Simulation summary

1. amorphous InGaZnO$_4$, O atom (bonded to 2 In, 1 Ga and 1 Zn; 3.98 Å from the defect) at interstitial H (charge +1; as a hydroxyl; nearest metals Zn at 2.2 Å, In at 2.6 Å, Ga at 2.7 Å, In at 2.8 Å and Ga at 2.9 Å): r²SCAN (remark: not checked against measurements; a learned potential made the glass; without the cell's charged background, about 0.2 eV higher per unit of positive charge; with the core hole its sign may differ) initial-state O 1s binding-energy shift (relative to its element's mean in the defect-free film) 0.27 eV, initial-state O 1s binding-energy shift (relative to the same atom without the defect) -0.03 eV
2. B in place of one Si atom 6.1 Å below the Si-terminated CoSi2(111) surface: rev-vdW-DF2 (remark: this method missed its lab check on pure metals; the thin clean slab is slightly more stable with its upper planes slid; a whole plane shifted sideways, so it may depend on the slab's size) substitution energy (B taken from gaseous BH3 minus 3/2 H2, Si returned to solid Si) 0.41 eV
3. C14 Laves phase BaMg$_2$, r2SCAN structure: LAK ballistic conductance per area (across the (0001) plane) 0.177 ×10¹⁵ S/m², ballistic conductance per area (across the (10-10) plane) 0.364 ×10¹⁵ S/m², ballistic conductance per area (across the (11-20) plane) 0.373 ×10¹⁵ S/m², ballistic conductance per area (across the (10-11) plane) 0.337 ×10¹⁵ S/m²
4. amorphous In-Ga-Zn oxide (In:Ga:Zn = 1:2:1), Ga atom (bonded to 4 O; 2.60 Å from the defect) at an O vacancy (charge +2; the missing O was bonded to 2 Ga and 1 Zn; nearest metals Zn at 2.2 Å, Ga at 2.3 Å, Ga at 2.6 Å, Zn at 3.3 Å and Zn at 3.5 Å): r²SCAN (remark: such values missed their lab check; a learned potential made the glass) quadrupole coupling C_Q of ⁷¹Ga 30.5 MHz, field-gradient asymmetry η 0.34
5. Si dangling bond (backed by three O) with added OH near the interface of nitrided SiO2 on Si(001), 5.9 Å into the amorphous SiO2 from interface 1: HISS (remark: one site in one model; the site was built around H, so may be tight; a lower structure may be missing; not checked against measurements) passivation reaction energy (negative if exothermic) exchanging atoms with O2 molecules and H2 molecules (Fermi level at mid-gap of Si) -5.46 eV, passivation reaction energy (negative if exothermic) from H2O, releasing 1/2 H2 (Fermi level at mid-gap of Si) -2.71 eV
6. lone molybdenum atom on a free-standing one-layer 1T-ZrS$_2$ membrane with two S vacancies, one in each face and as near each other as possible: RPBE on r²SCAN+rVV10 geometries (remark: not checked against measurements; may not be converged; the empty opening is metastable; a trap on the path costs more to leave; assumes that the spin changes freely) barrier to pass through the sheet from where it lands 1.12 eV
7. cluster of 5 Sb atoms on Ru(0001), lowest heaped or upright form: r²SCAN+rVV10 (remark: the program warned about an electronic state) shortest Sb-Sb distance within the cluster 2.97 Å, shortest distance to a surface Ru atom 2.58 Å, net Bader charge on the cluster 0.72 e, net Hirshfeld spin moment on the cluster 0.0 μB, adhesion energy against the free cluster frozen in this shape (positive if bound) 12.23 eV
8. aqueous conversion of [MoOF3(OH)(H2O)]⁻ (distorted octahedral, doublet) to [MoOF3(OH)]⁻ (trigonal bipyramidal, doublet), balanced by liquid water: r²SCAN-D4/SMD//B3LYP-D4 with no outer waters (remark: not checked against measurements) standard Gibbs energy change at 25 °C -3.4 kJ/mol
9. amorphous multicomponent oxide with In, Ga and Zn cations in a mole ratio of 1:3:2, O atom (bonded to 4 Zn; 3.75 Å from the defect) at interstitial H (charge -1; as a hydroxyl; nearest metals Ga at 2.4 Å, Zn at 2.5 Å, Zn at 2.5 Å, Zn at 2.7 Å and Ga at 2.7 Å): r²SCAN (remark: such values missed their lab check; a learned potential made the glass; metals trap two of the electrons, and in HSE06 such forms are almost never as stable as charge +1; includes a lasting rearrangement of the glass) quadrupole coupling C_Q of ¹⁷O 2.35 MHz, field-gradient asymmetry η 0.81
10. the aqueous equilibrium [Al(C6H4O2)(H2O)4]⁺ ⇌ [Al(C6H4O2)(OH)(H2O)3] + H⁺, ligand, in any protonation state: catecholate: PBE0-D3(BJ)/SMD//B3LYP-D4 with no outer waters and a literature proton hydration energy (remark: the same calculation in ωB97M-V/SMD missed its lab check; the method's mean absolute error on like measurements is 4.1 log units) pKa at 25 °C 3.9
11. wurtzite AlN with 4.17% Zn and 2.08% V on the cation sublattice, stress-free, one quasi-random Al45Zn2VN48 cell, single domain: r²SCAN+rVV10 (remark: not checked against measurements) elastic constant C11 393 GPa, elastic constant C12 140 GPa, elastic constant C13 109 GPa, elastic constant C33 369 GPa, elastic constant C44 116 GPa
12. gas-phase reaction YCp2H → YCp2 + H: a collision-limit estimate on r²SCAN-D4//PBE0-D3(BJ) (remark: not checked against measurements) log10 of an upper bound on the high-pressure rate constant in s⁻¹ (200 °C) -17.3, log10 of an upper bound on the high-pressure rate constant in s⁻¹ (300 °C) -11.4, log10 of an upper bound on the high-pressure rate constant in s⁻¹ (400 °C) -7.3
13. amorphous Ga-Zn oxide (Ga:Zn = 1:1), O atom (neighbours Ga at 1.83 Å (which has 4 O), Zn at 1.93 Å (4 O), Zn at 1.97 Å (5 O)), defect-free, quenched sample 1: HSE06 ΔSCF on r²SCAN geometries (remark: not checked against measurements; a learned potential made the glass) core-level O 1s binding-energy shift (relative to its element's mean in the defect-free film) -0.35 eV
14. interstitially incorporated O$_2$ molecule in amorphous indium-gallium oxide (In:Ga molar ratio of 2:1), at a site beside a void where it rests at charge 0 as a triplet O2 molecule, with O bonded to no metal, and O bonded to no metal, Fermi level at the conduction band minimum, against O2 gas: HISS (remark: a learned potential made the glass; not checked against measurements, and a related check on crystals missed; without dispersion; one site in one model; includes a lasting rearrangement of the glass) formation energy (charge -2) 0.03 eV
15. wurtzite GaN with 16.7% Zn and 16.7% Si on the cation sublattice, (0001) film at 0% biaxial strain, one quasi-random Ga32Zn8Si8N48 cell: r²SCAN+rVV10 mean Bader charge of Ga 1.67 e, mean Bader charge of Zn 1.12 e, mean Bader charge of Si 3.14 e, mean Bader charge of N -1.83 e
16. H$_3$PO$_4$-mediated Si–N bond hydrolysis in Si(NH$_2$)$_3$–N(CH$_3$)$_2$ (SiCN cluster model) in water, 3 further explicit waters, etchant at 1 mol/L, associative path: B3LYP-D4/C-PCM (remark: this method missed its lab check; probably overstates the barrier, as another protonated group would leave first; ωB97M-V's Si-N barriers are far below those from measured etch rates) Gibbs energy rise at 25 °C (between the two points that set ωB97M-V's barrier) 85.4 kJ/mol
17. chlorine interstitial (Cl_i) in a-In-Ga-Zn-O with In:Ga:Zn = 5:1:3, mean over sites, Fermi level at the conduction band minimum, against ½Cl2: HSE06 (relaxed in HSE06) (remark: a learned potential made the glass; not checked against measurements) formation energy (charge -1) -0.39 eV
18. an O vacancy with added S near the interface of amorphous HfO2 on amorphous In2O3, 2.0 Å into the amorphous HfO2 from interface 1: HISS (remark: one site in one model; a lower structure may be missing; not checked against measurements) passivation reaction energy (negative if exothermic) exchanging atoms with orthorhombic S8 (Fermi level at mid-gap of amorphous In2O3) -1.90 eV, passivation reaction energy (negative if exothermic) from H2S, releasing H2 (Fermi level at mid-gap of amorphous In2O3) -1.40 eV
19. Mo(110) (clean surface), reaction HfCl4 → HfCl3* + Cl* at a full inhibitor layer of bis(dimethylamino)dimethylsilane (bound by SiMe2(NMe2)2 → SiC6H17N2* + ½ H2; 2.0 per nm²), 1.54 nm² cell: r²SCAN+rVV10 (remark: not checked against measurements; the inhibitors move aside, over an unknown barrier) reaction energy (from the separated reactants to the adsorbed products) -2.06 eV
20. Mo3 Si1 in No. 223, $\mathrm{H_{i}}$, another low site, H next to 3 Mo and 1 Si, 1.75 Å from the nearest ideal Si site: RPBE on rescaled r²SCAN geometries (remark: not checked against measurements) relative energy (above r2SCAN's most stable site, which has H next to 4 Mo; without zero-point energy) 0.11 eV
21. hydroxylated m-ZrO$_2$($\bar{1}$11) slab carrying 4.5 bridging OH per nm², reaction [C2H3O2]* + Hf(NMe2)4 → NMe2* + [C2H3O2]Hf(NMe2)3* (Hf(NMe2)4 = tetrakis(dimethylamido)hafnium) at a full inhibitor layer of acetic acid (bound by AcOH + OH* → C2H3O2* + H2O; 4.5 per nm²), less one molecule per cell,, 1.33 nm² cell: r²SCAN+rVV10 (remark: not checked against measurements; in the adsorbed product the ligand only bridges to the surface) reaction energy (from the separated reactants to the adsorbed products) -0.65 eV
22. an adlayer of CH3 on Sc/Si-terminated ScSi(010) (axes c < a < b), 1.16 nm² cell: rev-vdW-DF2 (remark: the surface itself rearranges; at best metastable in rev-vdW-DF2; the program warned about an electronic state) work function (12.0 per nm²) 4.48 eV, mean Bader charge per adsorbate (12.0 per nm²) -0.62 e
23. surface reaction PF$_2$* → PF* + F* on the Ni-terminated δ-Ni$_2$Si(100) surface (axes b < a < c): r²SCAN+rVV10//rev-vdW-DF2 (remark: not checked against measurements) reaction energy (each species adsorbed separately) -0.14 eV
24. Ga1 N1 in No. 216, Te_N at the (111) intrinsic stacking fault, charge +1: r²SCAN (remark: not checked against measurements) segregation energy (on the site nearest the fault plane, negative if bound, from the side of the polar fault on which the guest's energy is lower) 0.206 eV, segregation energy (on the lowest site near the fault, negative if bound, from the side of the polar fault on which the guest's energy is lower) -0.066 eV